DFT results

| Compound | System | Method | Remark | Result |
|---|---|---|---|---|
| amorphous Ga-Zn oxide (Ga:Zn = 1:2) | O atom (bonded to 1 Ga and 3 Zn; 3.94 Å from the defect) at an O vacancy holding two H (charge +2; as one H on metal and a hydroxyl; the missing O was bonded to 1 Ga and 3 Zn; nearest metals Ga at 1.7 Å, Zn at 2.3 Å, Zn at 2.8 Å, Zn at 3.0 Å and Zn at 3.4 Å) | LAK on r2SCAN geometries | such values missed their lab check; a learned potential made the glass | ¹⁷O QCC (C_Q) 2.55 MHz |
| non-crystalline In-Zn oxide of metal composition In:Zn = 5:1 | O atom (bonded to 4 In; 3.44 Å from the defect) at interstitial H (charge +1; as a hydroxyl; nearest metals Zn at 2.5 Å, In at 2.6 Å, In at 2.7 Å, In at 2.9 Å and In at 3.1 Å) | r2SCAN meta-GGA | such values missed their lab check; a learned potential made the glass | ¹⁷O QCC (C_Q) -2.29 MHz; EFG asymmetry parameter η 0.52 |
| hydroxylated α-cristobalite SiO2(101) (single silanols, 4.9 OH/nm²) | C atom (in C4H9O2Sb; bonded to H, O and C) of the adsorbed product of the step O-Sb(OEt)2* + H → O-Sb(OEt)(OCHMe)* + H2 (earlier: Sb(OEt)3 binds at O-H and loses OEt as EtOH), coverage 0.61 per nm² | HSE06 ΔSCF on r2SCAN+rVV10 geometries | its lab check passed, but had no case like this; the product may have lower forms; less sure, as electrons probably drifted into a level that the hole pulls down; about the mean of a spin-split line | C 1s BE (vs. E_vac of the adsorbate-free surface, one-point calibration to experiment) 291.14 eV |
| SiO2 on (001)-oriented Si0.5Ge0.5 strained to match the silicon lattice | Si atom (bonded to 3 O at 1.64 to 1.66 Å and 1 Si at 2.51 Å; 1.3 Å from the defect's centre; 3.7 Å into the amorphous SiO2 from the interface) at an O vacancy (charge 0; 4.5 Å into the amorphous SiO2 from the interface) in a stack | PBEsol ΔSCF on HSE06 geometries | atoms' shifts narrowly missed their lab check; one small model of the interface; the alloy is an ordered stand-in; a final state kept from drawing electrons into an empty level; the frozen core made Si's shifts 12% too large in test molecules | Si 2p core-level shift relative to the same atom in the defect-free structure -0.50 eV; initial-state Si 2p binding energy shift relative to the same atom in the defect-free structure 0.00 eV; final-state (screening) contribution to the Si 2p binding energy shift relative to the same atom in the defect-free structure -0.50 eV |